Simulation summary

MnPt₂Al₄ (#166) by MACE-MPA-0 (machine-learned potential) (remark: without LO-TO splitting) → highest phonon wavenumber at q = 0 (without LO–TO splitting) 335 cm-1
RbCaBrI₂ (#11) by MACE-MPA-0 (machine-learned potential) (remark: without LO-TO splitting) → highest phonon wavenumber at q = 0 (without LO–TO splitting) 203 cm-1
TaNiGa (#187) by GGA-PBEsol (remark: without LO-TO splitting) → highest phonon wavenumber at q = 0 (without LO–TO splitting) 292 cm-1
BaCaCuO3 (C2/m) by GGA-PBEsol (remark: without LO-TO splitting) → highest phonon wavenumber at q = 0 (without LO–TO splitting) 525 cm-1
Co₄GaSe₈ (#216) by GGA-PBEsol (remark: without LO-TO splitting) → highest phonon wavenumber at q = 0 (without LO–TO splitting) 292 cm-1
Sc₂BiO (#129) by SevenNet-l3i5 (machine-learned potential) (remark: without LO-TO splitting) → highest phonon wavenumber at q = 0 (without LO–TO splitting) 408 cm-1
MgZrPd₂ (#123) by PET-OMAD-S (machine-learned potential) (remark: without LO-TO splitting) → highest phonon wavenumber at q = 0 (without LO–TO splitting) 267 cm-1
SrGe2 (R-3m) by GGA-PBEsol (remark: without LO-TO splitting) → highest phonon wavenumber at q = 0 (without LO–TO splitting) 233 cm-1
Ti₃MoSi₄ (#36) by GGA-PBEsol (remark: without LO-TO splitting) → highest phonon wavenumber at q = 0 (without LO–TO splitting) 473 cm-1
TaAu₂Cu (#123) by GGA-PBEsol (remark: without LO-TO splitting) → highest phonon wavenumber at q = 0 (without LO–TO splitting) 194 cm-1
Fe₂IrAl₃ (#123) by MACE-MPA-0 (machine-learned potential) (remark: without LO-TO splitting) → highest phonon wavenumber at q = 0 (without LO–TO splitting) 327 cm-1
ordered In₀.₅Ga₀.₅Se (#25) by MACE-MPA-0+D3(BJ) (machine-learned potential) (remark: without LO-TO splitting) → highest phonon wavenumber at q = 0 (without LO–TO splitting) 282 cm-1